Calculated properties

1. Au3In4 [R-3m]: rSCAN calculated band gap 0.0 eV